Simulation summary

rev-vdW-DF2 gives Ge4 S1 Se3 in Pm ((001) plane strained biaxially by -1%) a largest S–ligand distance in the first coordination shell of 2.496 Å and an out-of-plane strain normal to (001) of 0.359 %. PBE+D3(BJ) predicts that S3 Te1 W2 in Imm2 ((010) plane strained biaxially by +0.8%) has a largest S–ligand distance in the first coordination shell of 2.431 Å and an out-of-plane strain normal to (010) of -0.295 %. PBEsol gives S1 Sb4 Se2 Te3 in Cm ((010) plane strained biaxially by +3%) a largest S–ligand distance in the first coordination shell of 2.582 Å and an out-of-plane strain normal to (010) of -1.322 %. PBEsol gives the hafnium tin sulfide HfSnS4 in Cmmm ((001) plane strained biaxially by -0.75%) a largest S–ligand distance in the first coordination shell of 2.619 Å and an out-of-plane strain normal to (001) of 0.641 %. PBE+D3(BJ) gives Pt2 S1 Se3 in Cm ((100) plane strained biaxially by +0.8%) a largest S–ligand distance in the first coordination shell of 2.443 Å and an out-of-plane strain normal to (100) of -1.119 %. r2SCAN gives S3 Se2 Zn5 in Cm (uniaxial strain ∥ [001]: +2%) a largest S–ligand distance in the first coordination shell of 2.369 Å and an average lateral strain of -0.461 %. PBE+D3(BJ) gives Mo3 S6 Se2 Ta1 in Imm2 (uniaxial strain ∥ [100]: -2%) a largest S–ligand distance in the first coordination shell of 2.449 Å and an average lateral strain of 0.345 %. PBE+D3(BJ) gives the manganese rhenium sulfide MnReS4 in P-1 (uniaxial strain ∥ [001]: -2.25%) a largest S–ligand distance in the first coordination shell of 2.462 Å and an average lateral strain of 0.532 %. PBE+D3(BJ) predicts that I2 S1 Sb2 Se1 in P21/m (uniaxial strain ∥ [001]: -2.4%) has a largest S–ligand distance in the first coordination shell of 2.688 Å and an average lateral strain of 0.618 %. PBE+D3(BJ) predicts that W3SnS6Se2 in Pm (+2% biaxial strain in the (001) plane) has a largest S–ligand distance in the first coordination shell of 2.613 Å and an out-of-plane strain normal to (001) of -0.827 %. PBE gives Pb3 S1 Se2 in Immm ((001) plane strained biaxially by +2.4%) a largest S–ligand distance in the first coordination shell of 3.152 Å and an out-of-plane strain normal to (001) of -1.686 %. PBEsol predicts that Cd2 S7 Se1 Zn6 in Cm ((010) plane strained biaxially by +1.5%) has a largest S–ligand distance in the first coordination shell of 2.543 Å and an out-of-plane strain normal to (010) of -1.311 %.